crystal, space group, case, theory, theoretical energy band gap [eV], measured
Al2S2Te, I41md, -, HSE06@PBE, 3.5, -
ordered Si0.5Ge0.5, "P2_1/m, No. 11", +2% (001) biaxial strain, HSE06, 1.0, "Si0.5Ge0.5 (alloy, amorphous): optical gap = 1.43 eV (film, hydrogenated a-Si,Ge:H, about 50 at.% Ge, magnetron sputtered, Tauc plot)"
Al3Ni2Co2, "R-3m, No. 166", "under biaxial strain of +2.4% in the (0001) plane, other dimensions fixed", PBE, 0.0, -
PtTiSiGe, "Pmc2_1, No. 26", +3% (001) biaxial strain, PBE, 0.0, -